First-principles data

At the r²SCAN+D4 level, the (10-10) surface of Cu5Al (P-62m) (7.6 Å film) shows a density of states within about 0.2 eV of the Fermi level of 0.319 states/eV per atom.

According to HSE06, the (001) surface of ScZr₄N₄ (I4/m) (6.8 Å thin film) has a density of states within about 0.2 eV of the Fermi level of 0.290 states/eV per atom.

At the HISS+SOC level, a sheet of Nb₂WS₄Se₂ (Cm) (1-layer slab) shows a density of states within about 0.2 eV of the Fermi level of 0.458 states/eV per atom.

At the r2SCAN level, the (100) surface of Ti₂NbVO₈ (Imm2) (9.8 Å thin film) shows a density of states within about 0.2 eV of the Fermi level of 0.180 states/eV per atom, a spin polarisation near the Fermi level of 95.19 % and a largest spin moment on one atom of 1.937 μB.

At the rVV10 level, a sheet of NbMo₂Se₆ (Cm) (1-layer slab) shows a density of states within about 0.2 eV of the Fermi level of 0.554 states/eV per atom.

According to r2SCAN, YbCdSn (P-62m) (remark: doubtful) has a density of states within about 0.2 eV of the Fermi level of 0.708 states/eV per atom.

According to PBEsol, Bi₂AsSe (R-3m) has a density of states within about 0.2 eV of the Fermi level of 0.496 states/eV per atom and a mean Fermi velocity of 9.159 10⁵ m/s.

At the EV93 level, the (100) surface of SrMnGe (P4/nmm) (9.9 Å thin film) shows a density of states within about 0.2 eV of the Fermi level of 0.545 states/eV per atom, a spin polarisation near the Fermi level of -13.37 % and a largest spin moment on one atom of 2.754 μB.